First-principles data

When a boron–platinum defect pair (B_Si–Pt_Si) in c-Si (total magnetic moment 1 μB for q = 0 and 0 μB for q = -1) is calculated with HISS, the generalized coordinate change ΔQ, charge states 0/-1 is 1.17 amu^½ Å and the largest atomic displacement between the 0 and -1 charge states is 0.07 Å.
We ran B2GP-PLYP-D3(BJ)//ωB97X-D3(BJ) on the gas-phase dissociative ionization e⁻ + Zr(OMe)4(NHMe2) → Zr(OMe)3(NHMe2) + OCH3⁺ (rearranged) + 2 e⁻ (remark: not checked against measurements) and found that its thermochemical onset at 0 K is 12.10 eV.
When O interstitial in amorphous In2O3 (site hosting a peroxo group at defect charge 0, one O bound to two In (2.15, 2.40 Å) and the other to three In (2.20, 2.23, 2.26 Å)) is calculated with DD-PBE0 (remark: a learned potential made the glass; not checked against measurements, and a related check on crystals missed; one site in one model), the Ec − ε(0/2-) is 0.79 eV.
We ran DFT-r2SCAN on an O atom (bonded to 1 In and 2 Ga; 2.99 Å from the defect) at an O vacancy with one H 2.9 Å away (charge -1; as H on metal; the missing O was bonded to 4 Ga; the metals nearest to the vacant site are Ga at 1.4 Å, Ga at 1.5 Å, Ga at 2.4 Å, Ga at 3.5 Å and Ga at 3.8 Å) in amorphous In-Ga-O with In:Ga = 1:5 (remark: not checked against measurements; a learned potential made the glass; metals trap two of the electrons, and in HSE06 such forms are almost never as stable as charge +1; without the cell's charged background, about 0.2 eV higher per unit of positive charge; with the core hole its sign may differ) and found that its initial-state oxygen 1s core-electron binding energy minus its mean value in the film without defects is -0.56 eV and its initial-state ΔBE(O 1s) vs. the same atom without the defect is -0.21 eV.
When the aqueous cleavage of the Si-O bond of Si(OH)2-O in the ring Si(OH)2O(SiH2O) (a cluster model of strained SiO2) by two HF (3 further explicit waters, etchant at 1 mol/L, its parts already together, associative path) is calculated with DLPNO-CCSD(T)/CBS//B3LYP-D4 plus ωB97M-V/SMD solvation (remark: this method missed its lab check; the change with temperature is unreliable), the common logarithm of the transition-state theory (TST) rate per bond per second with 1 molar pre-associated etchant at 80 °C is 5.1.
We ran DFT-PBEsol on Ruddlesden-Popper-type Sr4Sn3O10 (relaxed to zero stress, space group P21/c, axes of the undistorted Ruddlesden-Popper cell, a ≤ b, monodomain at 0 K, strain clamped) (remark: the Ruddlesden-Popper cell can't hold tilts that may lower it) and found that its static relative permittivity along the a axis is 17.7, its static dielectric constant along b is 17.7 and its static permittivity εc is 14.3.
When a manganese–tin defect pair (Mn_Ga–Sn_Ga) in α-GaN (total magnetic moment 4 μB for q = +1 and 5 μB for q = 0) is calculated with DFT-r2SCAN (remark: such barriers missed their lab check, and real ones can be far lower), the classical e⁻ capture barrier (CCD curve crossing, q_initial = +1) is 0.19 eV, the Eb (Marcus), electron capture, q = +1 is 0.22 eV and the ΔEb for h⁺ capture (Marcus), initial charge state 0 is 0.08 eV.
We ran r2SCAN+rVV10 on the etch step (*CH2)SiF3 + HF(g) → *CH3 + SiF4(g) (HF breaking the last Si-C back bond) on α-cristobalite SiO2(101) surface with 4.9 single silanols/nm² (in-plane cell area of 1.63 nm²) (remark: not checked against measurements) and found that its pre-reaction adsorption energy (negative = favorable) is -0.61 eV, its ΣE(isolated products) − ΣE(isolated reactants) is -1.07 eV, its reaction energy from separated reactants to adsorbed products is -1.28 eV and its desorption energy E_des of the volatile product is 0.21 eV.